Task: estimate the DFT (r2SCAN) result for interstitial-type O defect near the boundary of non-crystalline HfO$_{2}$ on non-crystalline SiO$_{2}$ (6.0 Å from interface 1 in a-HfO$_{2}$, bonded to 2 O for q = +2 and to 3 Hf for q = -2) (remark: one site in one model; the same calculation in HSE06 missed its lab check).
Answer: (+2/+1) charge transition level above the VBM of amorphous HfO$_{2}$ 0.45 eV and (+1/0) charge transition level above the VBM of amorphous HfO$_{2}$ 0.65 eV